{"formula": "monoclinic Ba5SrLa2Fe4O15", "sg": "Cc, No. 9", "xc": "r2SCAN+U", "net magnetization [Bohr magnetons per atom]": 0.37}
{"formula": "rhombohedral MgTeO3·6H2O", "sg": "R3, No. 146", "xc": "r2SCAN+rVV10", "Pugh ratio (K/G)": 2.84, "P-wave velocity V_P [km s⁻¹]": 4.65, "transverse elastic wave velocity v_t [km s⁻¹]": 2.28, "average acoustic velocity [km s⁻¹]": 2.56, "Debye temperature [K]": 369, "minimum lattice thermal conductivity [W m⁻¹ K⁻¹]": 1.2}
{"formula": "SrZnAl3", "sg": "Cmcm", "xc": "DFT (r2SCAN)", "size of the Zn NMR quadrupolar coupling C_Q [MHz]": 8.97, "highest Zn NQR frequency [MHz]": 2.68}
{"formula": "monoclinic Sr5NpN5", "sg": "C2, No. 5", "xc": "DFT (r2SCAN)", "first-neighbor distance r(Np–N) [Å]": 2.17, "first-neighbor distance r(Sr–N) [Å]": 2.55}
{"formula": "orthorhombic NaCdAs", "sg": "Pnma, No. 62", "xc": "DFT (r2SCAN)", "∂E_g/∂p [meV/GPa]": 69.4, "calculated volumetric deformation potential of the energy gap [eV]": -3.03, "calculated direct-gap volume deformation potential a_V [eV]": -3.03, "bulk modulus under hydrostatic loading [GPa]": 43.7}
{"formula": "trigonal ZnNbF6", "sg": "P312, No. 149", "xc": "DFT (r2SCAN)", "mean Bader charge on zinc atoms [e]": 1.56, "mean Bader charge on niobium atoms [e]": 2.75, "mean Bader charge on fluorine atoms [e]": -0.72}
{"formula": "tetragonal Fr4RhO5", "sg": "I4, No. 79", "xc": "DFT (r2SCAN)", "enthalpy of formation [eV per atom]": -1.13}
{"formula": "triclinic C9H15NO2", "sg": "P1, No. 1", "xc": "r2SCAN+rVV10 shifted to the HSE06 gap", "refractive index at 589 nm at 35° to the c axis": 1.53, "n(589 nm) at 48° from the b axis": 1.63, "n(589 nm) at 47° from the b axis": 1.65}